Simulation summary

Crystal & Case & Functional & Remark & ¹¹⁵In nuclear quadrupole coupling constant (C_Q) [MHz] \\
\hline
amorphous InGaZnO4 (cooled at 270 K/ps) & In atom (bonded to 6 O; 3.20 Å from the defect) at an O vacancy holding one H (charge +1; as H on metal; the missing O was bonded to 1 In and 2 Zn; nearest metals Zn at 1.8 Å, In at 2.2 Å, Zn at 2.3 Å, In at 2.8 Å and Ga at 3.1 Å) & LAK on r2SCAN geometries & such values missed their lab check, which had only other elements; a learned potential made the glass; includes a lasting rearrangement of the glass & -109 \\